DFT results

[PET-OMat-S (machine-learned potential)] CoPdZrSi2 (space group F222): Hill-averaged shear modulus G_H = 72.86 GPa, E_Hill = 190.7 GPa, enthalpy of mixing ΔH_mix from the I4/mmm end members Co2ZrSi2 and Pd2ZrSi2 = 55.00 meV atom⁻¹, Poisson's ratio (Voigt–Reuss–Hill average) = 0.308, aggregate compressional wave velocity V_P = 6.120 km/s, polycrystalline transverse sound velocity = 3.222 km/s
[MACE-MPA-0 (machine-learned potential)] Mg6GaO8 (space group Fm-3m), neutral missing O atom (VO) (5-fold site), 30-atom cell, chemical potentials of the pure elements: E_form = 1.80 eV